First-principles data

a shorted capacitor of tetragonal (P4mm) KNbO3 (001) between Rh-ended RhAl(001) electrodes, 17 cation planes thick, ending in NbO2, CsCl-type RhAl strained to fit the film, abrupt single-domain model / TASK on r2SCAN+rVV10 geometries (remark: the same calculation in HSE06 missed its lab check; the electrode is strained by up to 5.6%; sensitive to the k-mesh; carriers spilled into the film in r2SCAN+rVV10, so barriers and fields reflect a pinned band edge, not the interface) / electron Schottky barrier height with polarization pointing away from the interface: -0.04 eV / n-type Schottky barrier with polarisation pointing towards the interface: -0.44 eV / φBp at the interface where P points from the electrode into the film: 2.48 eV / p-type Schottky barrier with polarisation pointing towards the interface: 2.88 eV
bare Ru(0001), tetraisopropoxohafnium adsorbed on a full inhibitor layer of butanethiol (bound by BuSH → C4H9S* + ½ H2; 5.7 per nm²), 1.57 nm² cell, gas at 10 Pa / transition-state theory on optB88-vdW//r2SCAN+rVV10 (remark: not checked against measurements; with estimated vibrations) / log10 of the equilibrium site occupancy (fraction of sites) by the intact molecule at 250 °C, neglecting reactions: -6.1
Si (space group Fd-3m), cleavage through a sheet of interstitial H in the (111) plane, 1.95 H per nm² or 1 per 4 primitive cells of the plane, neutral cell, cut between atomic planes 2.36 Å apart / r2SCAN (remark: may be of another magnetic state) / normal traction Tn at rigid opening δ = 0.25 Å: 14.3 GPa / normal traction Tn at rigid opening δ = 0.45 Å: 17.2 GPa / normal traction Tn at rigid opening δ = 0.55 Å: 17.5 GPa / normal traction Tn at rigid opening δ = 0.65 Å: 17.3 GPa / normal traction Tn at rigid opening δ = 0.9 Å: 15.6 GPa / normal traction Tn at rigid opening δ = 1.4 Å: 10.7 GPa
Si-substituted rutile TiO₂ (1 Si_Ti per 8-f.u. cell), (110)-oriented film under -2% biaxial strain, space group C2/m / DD-PBE0 on r2SCAN+rVV10 geometries (remark: not checked against measurements; for one orientation of the dopants) / calculated band gap: 3.27 eV